Computed values

We ran LAK on r2SCAN geometries on an O atom (bonded to 3 Ga at 1.84 to 2.07 Å) in amorphous-phase Ga2O3 (pristine structure from quench run 7) (remark: such values missed their lab check; a learned potential made the glass) and found that its quadrupole coupling C_Q of ¹⁷O is 5.30 MHz. We ran DFT (r2SCAN) on an O atom (bonded to 4 In; 2.98 Å from the defect) at an O vacancy with one H 2.5 Å away (charge -1; as H on metal; the missing O was bonded to 3 In; the metals nearest to the vacant site are In at 1.7 Å, In at 2.0 Å, In at 2.5 Å, In at 3.3 Å and In at 4.0 Å) in amorphous-phase In2O3 (remark: such values missed their lab check; a learned potential made the glass; it may ionize in a larger cell; metals trap two of the electrons, and in HSE06 such forms are almost never as stable as charge +1) and found that its quadrupole coupling C_Q of ¹⁷O is 1.82 MHz and its field-gradient asymmetry η is 0.50. When an O atom (of a hydroxyl; neighbours Ga at 1.88 Å (which has 4 O), Ga at 1.91 Å (5 O); H at 0.997 Å; 1.0 Å from the defect) at interstitial H (charge +1; as a hydroxyl; nearest metals Ga at 2.5 Å, Ga at 2.6 Å, Ga at 2.6 Å, Ga at 2.7 Å and Ga at 3.3 Å) in Ga-Zn-O in the amorphous phase (Ga:Zn at. ratio 5:1) is calculated with HSE06 on r2SCAN geometries (remark: such values missed their lab check; a learned potential made the glass; includes a lasting rearrangement of the glass), the quadrupole coupling C_Q of ¹⁷O is 6.66 MHz and the field-gradient asymmetry η is 0.49. When an O atom (bonded to 4 In; 3.80 Å from the defect) at interstitial H (charge +1; as a hydroxyl; nearest metals Zn at 2.5 Å, In at 2.6 Å, In at 2.6 Å, In at 2.7 Å and In at 3.1 Å) in In-Zn-O in the amorphous phase (In:Zn at. ratio 1:1) is calculated with DFT (r2SCAN) (remark: such values missed their lab check; a learned potential made the glass; includes a lasting rearrangement of the glass), the quadrupole coupling C_Q of ¹⁷O is 2.53 MHz and the field-gradient asymmetry η is 0.47. We ran LAK on r2SCAN geometries on an O atom (bonded to 3 In and 1 Zn; 3.08 Å from the defect) at an O vacancy (charge +2; the missing O was bonded to 3 In and 1 Zn; nearest metals In at 2.0 Å, Zn at 2.2 Å, In at 2.2 Å, In at 2.9 Å and Zn at 3.1 Å) in amorphous In-Ga-Zn oxide (In:Ga:Zn = 10:1:1) (remark: such values missed their lab check; a learned potential made the glass; includes a lasting rearrangement of the glass) and found that its quadrupole coupling C_Q of ¹⁷O is 1.24 MHz. We ran HSE06 on r2SCAN geometries on an O atom (bonded to 2 In, 1 Ga and 1 Zn; 3.41 Å from the defect) at an O vacancy with one H 2.4 Å away (charge -1; as H on metal; the missing O was bonded to 1 In, 1 Ga and 2 Zn; the metals nearest to the vacant site are In at 1.7 Å, In at 1.9 Å, Ga at 2.5 Å, In at 2.5 Å and In at 3.4 Å) in amorphous InGaZnO_x (In/Ga/Zn molar ratio 3/2/1) (remark: such values missed their lab check; a learned potential made the glass; it may ionize in a larger cell; metals trap two of the electrons, and in HSE06 such forms are almost never as stable as charge +1) and found that its quadrupole coupling C_Q of ¹⁷O is 1.42 MHz. When an O atom (bonded to 3 Ga; 2.54 Å from the defect) at interstitial H (charge -1; as H on metal; nearest metals Ga at 1.6 Å, In at 2.1 Å, Ga at 3.0 Å, Ga at 3.0 Å and Ga at 3.3 Å) in In-Ga-O in the amorphous phase (In:Ga at. ratio 1:5) is calculated with DFT (r2SCAN) (remark: such values missed their lab check; a learned potential made the glass; usually not the lowest form at this charge), the quadrupole coupling C_Q of ¹⁷O is 5.87 MHz and the field-gradient asymmetry η is 0.24. We ran LAK on r2SCAN geometries on an O atom (bonded to 3 Ga and 1 Zn; 2.95 Å from the defect) at interstitial H (charge -1; as H on metal; nearest metals Ga at 1.5 Å, Zn at 2.4 Å, Ga at 2.5 Å, Ga at 2.9 Å and Ga at 3.3 Å) in amorphous Ga-Zn oxide (Ga:Zn = 2:1) (remark: such values missed their lab check; a learned potential made the glass; usually not the lowest form at this charge) and found that its quadrupole coupling C_Q of ¹⁷O is -2.64 MHz. When an O atom (bonded to 1 In and 2 Ga; 2.92 Å from the defect) at an O vacancy with one H 2.1 Å away (charge -1; as H on metal; the missing O was bonded to 1 In and 2 Ga; the metals nearest to the vacant site are Ga at 1.4 Å, In at 1.7 Å, Ga at 2.5 Å, Ga at 3.4 Å and Ga at 3.4 Å) in In-Ga-O in the amorphous phase (In:Ga at. ratio 1:1) is calculated with DFT (r2SCAN) (remark: such values missed their lab check; a learned potential made the glass; the structure isn't a minimum in HSE06; metals trap two of the electrons, and in HSE06 such forms are almost never as stable as charge +1; the sign means little, as η is near 1), the quadrupole coupling C_Q of ¹⁷O is -3.65 MHz and the field-gradient asymmetry η is 0.99. When an O atom (bonded to 1 In and 3 Zn; 3.42 Å from the defect) at an O vacancy with one H 3.4 Å away (charge -1; as H on metal; the missing O was bonded to 4 Zn; the metals nearest to the vacant site are In at 1.8 Å, Zn at 1.9 Å, Zn at 1.9 Å, Zn at 2.7 Å and Zn at 3.1 Å) in In-Zn-O in the amorphous phase (In:Zn at. ratio 1:3) is calculated with LAK on r2SCAN geometries (remark: such values missed their lab check; a learned potential made the glass; it may ionize in a larger cell; metals trap two of the electrons, and in HSE06 such forms are almost never as stable as charge +1), the quadrupole coupling C_Q of ¹⁷O is -1.89 MHz. We ran r2SCAN with semicore states on an O atom (bonded to 3 In and 1 Ga at 1.88 to 2.29 Å) in In-Ga-O in the amorphous phase (In:Ga at. ratio 3:1) (pristine structure from quench run 5) (remark: such values missed their lab check; a learned potential made the glass) and found that its quadrupole coupling C_Q of ¹⁷O is 1.76 MHz. When an O atom (bonded to 1 In, 1 Ga and 1 Zn; 3.98 Å from the defect) at an O vacancy (charge +2; the missing O was bonded to 1 In and 2 Ga; nearest metals Ga at 2.4 Å, In at 2.5 Å, Ga at 3.4 Å, In at 3.4 Å and Ga at 3.4 Å) in amorphous In-Ga-Zn oxide (In:Ga:Zn = 2:3:1) is calculated with HSE06 on r2SCAN geometries (remark: such values missed their lab check; a learned potential made the glass; includes a lasting rearrangement of the glass), the quadrupole coupling C_Q of ¹⁷O is 5.86 MHz.